First-principles data

RbInPo (space group No. 63)
functional: MS0
calculated bandgap: 0.00 eV

Ru4Ni3PtAl8 (space group No. 139)
functional: DFT (r2SCAN)
calculated bandgap: 0.00 eV

HfZrTiTe6 (space group No. 8)
functional: TASK
calculated bandgap: 0.00 eV

Nb3VN4 (space group No. 156)
functional: HSE12+SOC
calculated bandgap: 0.00 eV